Calculated properties

Compound  Symmetry  System  Theory  Remark  Phonon frequency (below which 50% of the heat is carried) [THz]  Phonon mean free path (below which 50% of the heat is carried) [nm]
zinc-blende SiC  -  Rh substituting for C (RhC), BTE-RTA, T = 300 K, q = +1, n<sub>def</sub> = 1e20 cm⁻³, carrier-phonon scattering not included  r2SCAN + T-matrix and Boltzmann transport  this method missed its lab check on dopants that give free carriers; the defect's scattering is probably a little low; may not be converged in the phonon mesh  4.5  250
zinc indium gallium oxide ZnInGaO<sub>4</sub>  R3m  Co substituting for In (CoIn), chemically ordered cell with 1 × 10²⁰ neutral defects per cm³, at 300 K within the relaxation time approximation  r2SCAN + T-matrix and Boltzmann transport  this method missed its lab check; the real, disordered material conducts heat much less well  1.7  210
C  Fd-3m  Al on C's site, charge +1, 2 unpaired electrons, no free-carrier scattering, 1e20 defects/cm³, 300 K, relaxation-time approximation  PBEsol (partly with r2SCAN force constants) + T-matrix and Boltzmann transport  the same calculation in r2SCAN missed its lab check on dopants that give free carriers; leaves out scattering by the defect's spin or reorientation; rough, as its spin state depends on the k-points  5.4  1300
bixbyite In<sub>2</sub>O<sub>3</sub>  -  Mo substituting for In (MoIn), In(C2) site, q = +3, without phonon-carrier scattering, n<sub>def</sub> = 1e20 cm⁻³, T = 300 K, RTA  r2SCAN + T-matrix and Boltzmann transport  this method missed its lab check on dopants that give free carriers; the defect's scattering is probably a little low  1.3  150
diamond cubic Si  -  substitutional F atom (FSi), neutral, 1 unpaired electron, F relaxed off the site, like an interstitial beside a vacancy, 1e20 defects/cm³, 300 K, relaxation-time approximation  PBEsol (partly with r2SCAN force constants) + T-matrix and Boltzmann transport  the same calculation in r2SCAN missed its lab check; leaves out scattering by the defect's spin or reorientation; rough, as its spin state depends on the k-points; rough, as an atom is too loosely held to be harmonic  1.0  740
beta-Si<sub>3</sub>N<sub>4</sub>  P6<sub>3</sub>/m  Mg substituting for Si (MgSi), BTE-RTA, T = 300 K, q = -2, n<sub>def</sub> = 1e20 cm⁻³, carrier-phonon scattering not included  r2SCAN + T-matrix and Boltzmann transport  this method missed its lab check on dopants that give free carriers; the defect's scattering is probably a little low; this method makes the pure crystal's conductivity far too high  3.4  470
zinc-blende BP  F-43m  Hf substituting for B (HfB), charge state +1, off-center Hf, free-carrier scattering neglected, defect concentration 1×10²⁰ cm⁻³, 300 K, RTA  PBEsol (partly with r2SCAN force constants) + T-matrix and Boltzmann transport  the same calculation in r2SCAN missed its lab check on dopants that give free carriers; from a small supercell, whose images affect the defect strongly  5.6  63
zinc-blende GaP  F-43m  Al substituting for Ga (AlGa), 1e20 neutral defects per cm³ at 300 K, in the relaxation time approximation  r2SCAN + T-matrix and Boltzmann transport  this method missed its lab check  1.9  720
rock-salt MgO  -  oxygen monovacancy (V_O), 1e20 neutral defects per cm³ at 300 K, in the relaxation time approximation  PBEsol (partly with r2SCAN force constants) + T-matrix and Boltzmann transport  the same calculation in r2SCAN missed its lab check; the change in the bonds probably reaches beyond the atoms calculated; a lower structure may have been missed; this charge state may not be the stable one  6.2  36
B3 AlSb  -  Sn substituting for Sb (SnSb), BTE-RTA, T = 300 K, q = -1, n<sub>def</sub> = 1e20 cm⁻³, carrier-phonon scattering not included  PBEsol (partly with r2SCAN force constants) + T-matrix and Boltzmann transport  the same calculation in r2SCAN missed its lab check on dopants that give free carriers; the defect's scattering is probably a little low; the change in the bonds probably reaches beyond the atoms calculated  1.2  510
wurtzite GaN  -  Zn at an interstitial site (Zn<sub>i</sub>), BTE-RTA, T = 300 K, q = +2, n<sub>def</sub> = 1e20 cm⁻³, carrier-phonon scattering not included  PBEsol (partly with r2SCAN force constants) + T-matrix and Boltzmann transport  the same calculation in r2SCAN missed its lab check on dopants that give free carriers; the defect's scattering is probably a little low  1.7  1100
cubic BAs  F-43m  Cr on B's site, charge +1, 2 unpaired electrons, no free-carrier scattering, 1e20 defects/cm³, 300 K, relaxation-time approximation  r2SCAN + T-matrix and Boltzmann transport  this method missed its lab check on dopants that give free carriers; leaves out scattering by the defect's spin or reorientation  3.2  170